With DFT (r2SCAN), we obtain for Zn3(BO3)2 (trizinc diborate) in #58 a theoretical band gap Eg of 3.40 eV. Calculations on CsAuF6 (cesium hexafluoroaurate(V)) in #166 with DFT (r2SCAN) yield a volume of 18.8 Å³ per atom.